Calculations on the gas-phase reaction Ir(EtCp)(chd) → Ir(CH3)(chd) + cyclo[C(CH2)CHCHCHCH] (chd: 1,3-cyclohexadiene) with ωB97M-V//PBE0-D3(BJ) (remark: not checked against measurements) yield a reaction enthalpy at 298 K of 353.0 kJ mol⁻¹. With HSE06 on r2SCAN+rVV10 geometries, we obtain for a free-standing (100) film of 6 cation layers cut from cubic (Fm-3m) ZrO2 (bare, held to its symmetry) (remark: this method missed its lab check; keeps its phase only while its symmetry is held; the k-mesh can miss a band edge) an E_vac − E_VBM(bulk) averaged over both surfaces of 8.64 eV.